## hexagonal germanium dioxide, Al_Ge-F_O, charge +1, spin 1/2, about C1 symmetry, nucleus: Ge with 4 O at 1.73 to 1.74 Å, 3.54 Å from the atom with the most spin
DFT-HSE06 results
remark: HSE06, which gave the structure, may spread the hole too far; the isotropic part lacks core polarization
germanium-73 hyperfine tensor eigenvalue closest to zero: 1.22 MHz
intermediate-magnitude principal value of the ⁷³Ge hyperfine tensor: 1.37 MHz
principal component of A(⁷³Ge) with the largest absolute value: 1.42 MHz

## diamond-cubic Ge in Fd-3m, interstitial Ti, at the measured lattice, charge +2, spin 1, about C3v symmetry, nucleus: Ge with 4 Ge at 2.43 to 2.52 Å and 1 Ti at 2.61 Å, 2.61 Å from the atom with the most spin
DFT-HSE06 results
remark: the isotropic part lacks core polarization
germanium-73 hyperfine tensor eigenvalue closest to zero: 1.25 MHz
intermediate-magnitude principal value of the ⁷³Ge hyperfine tensor: 1.25 MHz
principal component of A(⁷³Ge) with the largest absolute value: 2.46 MHz